Simulation summary

2H-molybdenum disulfide, defect pair of Nb incorporated on the Mo sublattice and O incorporated on the S sublattice (Nb_Mo–O_S), 2H polytype, experimental lattice constants, charge state -1; r2SCAN; average Bader charge of 2 S atoms 4.0 Å from the defect center: -0.64 e; average Bader charge of 2 Mo atoms 4.1 Å from the defect center: 1.24 e
[Rh(C₆H₅N₃)(H₂O)₅]³⁺(aq), octahedral, singlet, ligand bound by 1 ring N, protonated at ring N; ligand, in any protonation state: benzotriazole; B3LYP-D4/C-PCM with 12 explicit outer waters; mean Rh–N_ring bond distance: 2.005 Å; mean Rh–O(aqua) distance: 2.057 Å; number of hydrogen bonds donated to outer-sphere water molecules: 11; number of solute–outer water hydrogen bonds with the solute as acceptor: 3
α-cristobalite SiO2(101) with 4.9 single silanols per nm², band of the O-H stretch of OH bonded to Si (one mode per cell) at the reacting site before the step O-MoOCl3* + H2O → O-MoOCl2(OH)* + HCl (earlier: MoOCl4 binds at O-H and loses Cl as HCl), 1.6 nm² cell; PBEsol; ⟨d⟩ of the stretching bonds: 0.973 Å
H₂(a) → 2 H(a) step on a Ni₂Al₃(101̄1) slab with Al termination; harmonic transition-state theory on r2SCAN+rVV10//rev-vdW-DF2 (remark: the same calculation in rev-vdW-DF2 missed its lab check on barriers); log10 k_f(200 °C) in s⁻¹: 7.9; log10 k_f(300 °C) in s⁻¹: 8.2; log10 k_f(400 °C) in s⁻¹: 8.4; log10 of the reverse rate constant in s⁻¹ at 300 °C, per site at unit coverages: 3.0; log10 of the reaction probability per incident gas molecule at 300 °C: -3.2
AlH(CH₃) adsorbed on the CH₂CHCH₂-precovered (3.3 nm⁻²), Al/Co-terminated CoAl(110) surface, simulation cell of 0.91 nm² in the surface plane; rev-vdW-DF2; minimum adsorbate–surface Al–Co distance: 2.29 Å; minimum Al(ads)-Al(surf) bond distance: 2.80 Å; minimum adsorbate–surface H–Co distance: 1.54 Å; Al–C bond distance in the adsorbate: 1.97 Å; C–H bond distance in the adsorbate: 1.10 Å; Al–H bond distance in the adsorbate: 1.87 Å
Ag interstitial in a-Zr₂Al₂O₇, midgap Fermi level; r2SCAN (remark: not checked against measurements; a learned potential made the glass); most stable charge state: 1 e
tungsten carbide (WC) (space group P6̄m2, No. 187), Fe incorporated on the C sublattice (Fe_C), chemical potentials bounded by the elemental phases or spontaneous vacancy formation, competing compounds not considered; optB86b-vdW on r2SCAN geometries (remark: not checked against measurements); dissolution energy of Fe from bulk Fe (W-rich): 5.81 eV; dissolution energy of Fe from bulk Fe (C-rich): 6.30 eV
polar Pca2₁ phase of HfO₂ with 6.25 cat.% K and compensating vacancies on 4.69% of O sites, no applied stress, random alloy modelled by one Hf₃₀K₂O₆₁ SQS, single-domain, axis convention: 1 the longest axis, 3 parallel to P on the fluorite-referenced branch; PBEsol (remark: not checked against measurements; the polar phase is strongly distorted); e33: -1.25 C/m2; e31: -1.02 C/m2; e32: -1.29 C/m2; e15: -0.08 C/m2; e24: 0.48 C/m2
clean Cu(111) surface, N atom (bonded to 2 C and Sn, and to Cu of the surface; one of 2 alike) of intact adsorbed Sn(NMe2)4, θ = 0.67 nm⁻²; RPBE ΔSCF on r2SCAN+rVV10 geometries (remark: not checked against measurements; partly dissociated, with a bond stretched by over 18%; at best metastable, as a reacted form is lower); work-function-corrected N 1s binding energy shift (adsorbate-free surface Φ added) from N bonded to 2 C and Sn in tetrakis(dimethylamido)tin(IV) vapour: -1.46 eV
clean Ru(0001) surface, C atom (bonded to 2 H, N and C; C-N 1.45 Å, C-C 1.53 Å) of intact adsorbed Zr(NEtMe)4, θ = 0.63 nm⁻²; r2SCAN ΔSCF on r2SCAN+rVV10 geometries (remark: not checked against measurements); initial-state part of the C 1s shift (relative to C bonded to 2 H, N and C in gaseous Zr(NEtMe)4, after adding the adsorbate-free surface's work function): 1.73 eV
amorphous In-Ga-Zn-O (In:Ga:Zn = 3:1:1), O atom (of a hydroxyl; neighbours Zn at 1.98 Å (which has 4 O), In at 2.10 Å (5 O); H at 0.973 Å; 0.97 Å from the defect) at interstitial H (charge +1; as a hydroxyl; nearest metals Zn at 2.4 Å, In at 2.6 Å, In at 2.7 Å, In at 2.8 Å and In at 3.4 Å); r2SCAN (remark: such values missed their lab check; a learned potential made the glass; the sign means little, as η is near 1); electric quadrupole coupling constant C_Q of the O-17 nucleus: 5.96 MHz; quadrupolar asymmetry: 0.98
amorphous In-Ga-Zn-O (In:Ga:Zn = 1:3:6), Zn atom (bonded to 5 O; 3.91 Å from the defect) at an O vacancy with one H 4.0 Å away (charge -1; as H on metal; the missing O was bonded to 2 Ga and 2 Zn; the metals nearest to the vacant site are Ga at 1.3 Å, Zn at 1.8 Å, Zn at 2.0 Å, Zn at 3.1 Å and Ga at 3.6 Å); r2SCAN (remark: such values missed their lab check; a learned potential made the glass; metals trap two of the electrons, and in HSE06 such forms are almost never as stable as charge +1; includes a lasting rearrangement of the glass); ⁶⁷Zn quadrupolar coupling constant C_Q: 17.2 MHz; quadrupolar asymmetry: 0.69